Simulation summary

C49 hafnium digermanide, +1% biaxial strain in the (001) plane, other dimensions held | LAK | density of states N(E) averaged over approximately EF ± 0.2 eV 0.274 states/eV per atom